Simulation summary

compound	symmetry	functional	calculated band gap [eV]
ScAuGe	F-43m, No. 216	r2SCANh	0.69